{"formula": "clean (0001) surface of ruthenium", "case": "surface Ru atom (bonded to H and 9 Ru, and to C of the adsorbate; level with the adsorbate-free surface's top heavy atom; one of 3 alike) beside reacted RuCp2 (split into C10H9Ru (on Ru) and H (on Ru)), adsorption density 0.99 nm⁻²", "xc": "RPBE ΔSCF on r²SCAN+rVV10 geometries", "remark": "its lab check passed, but had no case like this; other products may be lower", "core-level Ru 3d5/2 binding energy (from the Fermi level, calibrated to one measured line) [eV]": 279.80, "core-level Ru 3d5/2 binding-energy shift (relative to the substrate's own line) [eV]": -0.19}